1. hexagonal In2CO [P-6m2]: MACE-MPA-0 (machine-learned potential) elastic stiffness constant C44 47.38 GPa, Poisson's ratio (Voigt–Reuss–Hill average) 0.354, longitudinal acoustic velocity (polycrystalline average) 4.497 km s⁻¹, polycrystalline transverse sound velocity 2.135 km s⁻¹, Debye characteristic temperature from elastic data 285.7 K
2. tetragonal Pb2RuNbO6 [P4/mmm], +2% equibiaxial strain in (001): PBE average DOS within approximately ±0.2 eV of the Fermi level 0.306 states/eV per atom, spin polarization near E_F -56.22 %, max. atomic spin moment m_s 0.858 Bohr magnetons, total energy per atom referenced to zero strain 10.52 meV atom⁻¹, mean in-plane stress σ_∥ (positive = tensile) 6.388 GPa